KI [Pm-3m], +2.4% biaxial strain in the (110) plane, other dimensions held
functional: LDA
hole effective mass (harmonic mean over directions): 0.812 m_e
strain-induced change in total energy: 5.065 meV per atom
average in-plane stress (σxx + σyy)/2 (tensile > 0): 0.890 GPa

α-cristobalite-like carbon dioxide [P41212]
functional: r2SCAN
hole effective mass (harmonic mean over directions): 1.402 m_e

Mg2ZnCl6 [C2/m], on the lattice of Mg2CdCl6
functional: PBE+D3(BJ)
remark: doubtful
hole effective mass (harmonic mean over directions): 1.716 m_e

BaAlBO3F2 [P-62c], -0.5% biaxial strain in the (0001) plane
functional: PBEsol
remark: doubtful
hole effective mass (harmonic mean over directions): 4.131 m_e

GeSiN2O [Cc]
functional: PBE
remark: doubtful
hole effective mass (harmonic mean over directions): 5.367 m_e

MgSnS2 [P4mm]
functional: LDA (VWN)
hole effective mass (harmonic mean over directions): 0.710 m_e

bixbyite scandia
functional: r2SCAN
remark: doubtful
hole effective mass (harmonic mean over directions): 1.726 m_e

hafnium germanate (HfGeO4) [P-421m]
functional: PBEsol
hole effective mass (harmonic mean over directions): 1.873 m_e

LaLuAl2O6 [P4/mmm]
functional: rSCAN
hole effective mass (harmonic mean over directions): 1.397 m_e

InGa3O6 [Cm]
functional: PBEsol
remark: doubtful
hole effective mass (harmonic mean over directions): 0.601 m_e

Mg3CdS4 [P-43m], -1.5% biaxial strain in the (111) plane
functional: PBEsol
hole effective mass (harmonic mean over directions): 0.589 m_e
strain-induced change in total energy: 3.486 meV per atom
average in-plane stress (σxx + σyy)/2 (tensile > 0): -1.552 GPa

Ba2SrTi3O9 [P4/mmm], -4.5% uniaxial strain along [100], other dimensions held
functional: r2SCAN
remark: doubtful
hole effective mass (harmonic mean over directions): 1.189 m_e
strain-induced change in total energy: 30.89 meV per atom

rhombohedral potassium niobate, +2% biaxial strain in the (0001) plane, other dimensions held
functional: SCAN
remark: doubtful
hole effective mass (harmonic mean over directions): 1.702 m_e

Al3SbAs2O12 [C2]
functional: PBE
remark: doubtful
hole effective mass (harmonic mean over directions): 4.550 m_e

sodium bismuth sulfide (NaBiS2) [R-3m], +0.8% biaxial strain in the (0001) plane
functional: r²SCAN+D3(BJ)
remark: doubtful
hole effective mass (harmonic mean over directions): 0.810 m_e

WMoS3Se [P3m1], +1% biaxial strain in the (0001) plane
functional: PBE+D3(BJ)
hole effective mass (harmonic mean over directions): 0.679 m_e
strain-induced change in total energy: 2.785 meV per atom
average in-plane stress (σxx + σyy)/2 (tensile > 0): 2.668 GPa